| Formula | Space group | System | Functional | Remark | Result |
|---|---|---|---|---|---|
| bare (110) face of molybdenum | - | inhibitor layer of CF3COOH (bound by CF3COOH → C2OF3* + O* + ½ H2), 1.54 nm² cell | r2SCAN+rVV10 | this method missed its lab check on layers' densities and losses; the first product reacted further | reaction energy per newly adsorbed molecule as the surface density rises from 3.9 to 4.6 molecules/nm² -1.32 eV |
| gaseous Ni(C2H4)(CO)2 | - | name: dicarbonyl(ethylene)nickel | ωB97M-V//ωB97X-D3(BJ) | not checked against measurements; the double hybrid and the other functionals disagree | vertical ionization potential 7.89 eV; adiabatic IP 7.36 eV |
| clean AlN(10-10) | - | C atom (bonded to 3 H and Si; C-Si 1.87 Å) of intact adsorbed SiMe2(NMe2)2, coverage 1.08 per nm² | PBEsol ΔSCF on r2SCAN+rVV10 geometries | not checked against measurements; at best metastable, as a reacted form is lower | ΔE_b(C 1s) vs. C bound to 3 H and one Si in gaseous (CH3)2Si[N(CH3)2]2 1.13 eV |
| amorphous phase of In-Ga-Zn-O with 4:1:1 cation stoichiometry | - | O atom (bonded to 3 In and 1 Zn at 1.90 to 2.38 Å), defect-free, quenched sample 4 | r2SCAN with semicore states | such values missed their lab check; a learned potential made the glass | ¹⁷O quadrupole coupling C_Q (eQV_zz/h) -2.90 MHz |
| gaseous OAc⁺ | - | singlet, rearranged, cation of: the neutral radical of the acetato ligand | ωB97X-D3(BJ) | - | closest C-H distance 1.086 Å; separation between the carbon atoms 2.469 Å; closest C-O distance 1.128 Å |
| Al2O3/Al0.25Ga0.75N(0001) interface | - | O atom (bonded to 3 Al at 1.82 to 1.95 Å; 5.2 Å from the defect's centre; 3.3 Å into the amorphous Al2O3 from the interface at the Ga face (0001) of Al0.25Ga0.75N) at an O vacancy (charge +2; 4.8 Å into the amorphous Al2O3 from the interface at the Ga face (0001) of Al0.25Ga0.75N) in a stack | r2SCAN ΔSCF on HSE06 geometries | atoms' shifts narrowly missed their lab check; one small model of the interface; the glass has partly ordered; includes a wider rearrangement of the stack | O 1s binding energy shift relative to the average inside the defect-free amorphous Al2O3 0.91 eV |
| TiSi2 | Fddd | antisite disorder, long-range order parameter 0.89, where 1 is ordered and 0 random, atoms at rest, averaged over directions | PBEsol + Kubo-Greenwood | not checked against measurements | ρ_res 99.6 μΩ-cm |
| gas-phase dissociative ionization e⁻ + AlMe2(dmp) → AlMe(dmp)⁺ + CH3 + 2 e⁻ | - | dmp: 3-dimethylaminopropyl | B2GP-PLYP-D3(BJ)//ωB97X-D3(BJ) | not checked against measurements | 0 K thermochemical limit for the reaction 8.21 eV |
| gas-phase reaction InCl3(NMe3) → InCl3 + NMe3 | - | - | a collision-limit estimate on PBE0-D3(BJ) | not checked against measurements | upper bound on log10(k∞/s⁻¹) at 200 °C 2.7; upper bound on log10(k∞/s⁻¹) at 300 °C 5.5; upper bound on log10(k∞/s⁻¹) at 400 °C 7.4 |
| GaN | - | Ti_{i} | DD-RSH-CAM | this charge state isn't settled | nearest-neighbour Ti–N distance, charge state +4 1.88 Å; nearest-neighbour Ti–N distance, charge state +3 1.84 Å; nearest-neighbour Ti–N distance, charge state +2 2.10 Å |
| La-doped zinc-blende Ga0.75Sc0.25N (4.17% of cations replaced) | - | stress-free, one quasi-random Ga34Sc12La2N48 cell | r2SCAN+rVV10 | - | crystal volume per cation-sublattice site 24.76 Å^3 |
| boron–krypton neutral-atom pair in isolation | - | lowest electronic state found, relative to the separate atoms | scalar-relativistic MP2 | not checked against measurements | interaction energy ΔE_int at 0.9 Å 68.50 eV; interaction energy ΔE_int at 1 Å 44.65 eV; interaction energy ΔE_int at 1.1 Å 29.06 eV; interaction energy ΔE_int at 1.2 Å 19.01 eV; interaction energy ΔE_int at 1.3 Å 12.59 eV; interaction energy ΔE_int at 1.4 Å 8.479 eV |
| tetragonal MgF2 | - | Si_{F} | HSE | a charge may not be stable; the host's gap may be too narrow | (-3/-2) triple acceptor level above the valence band 9.25 eV; (-3/-2) triple acceptor level below the conduction band 0.22 eV |
| Cd-doped wurtzite ZnO with Cd on 41.7% of cation sites | - | stress-free, one quasi-random Zn28Cd20O48 cell | GGA-PBEsol | not checked against measurements | a-axis lattice parameter 3.379 Å; lattice parameter c 5.415 Å |
| gaseous 1,3-dimethylimidazol-2-ylidene (IMe) | - | C atom (bonded to H, C and N; one of 2 alike), isolated molecule | r2SCAN+rVV10 | - | bonded C–H distance 1.08 Å; bond distance R(C–C) 1.35 Å; bonded C–N distance 1.38 Å |
| thermal ALD of ruthenium films on Ru(0001) from the amidinate precursor Ru(Me-amd)2(CO)2 with O3 as the second reactant | - | doses: 10 Pa for 2 s then 100 Pa for 10 s, with 5 s purges, Me-amd: N,N'-dimethylacetamidinate | a mean-field microkinetic model on rev-vdW-DF2 (worse than guessing on published processes) | this model missed its lab check; the model has no sink for the precursor's carbon, so any that stays limits growth; self-limited growth, with solid RuO2 favoured | net areal density of Ru atoms added per cycle at 200 °C 0.88 atoms/nm² |